Calculated properties

compound & space group & method & result \\
\hline
NaTlWS4 & P21/m & r2SCAN+rVV10 & electron effective mass along b 0.57 m0; effective mass mn* for electrons 13° away from the a axis 1.1 m0; electron m* at 13° relative to the a–b plane normal 5.6 m0 \\
KHgIn3 & I4mm & r2SCAN & mean K Bader volume 21.8 Å3; mean Hg Bader volume 33.7 Å3; mean In Bader volume 30.2 Å3 \\
Ba6P2N & P21/c & r2SCAN+rVV10 & bulk elastic modulus 26 GPa \\
Sr6Ge2NF & Fm-3m & HSE06 & computed Eg^dir 0.37 eV; computed energy gap including spin-orbit interaction 0.32 eV; computed lowest direct bandgap including spin-orbit interaction 0.32 eV \\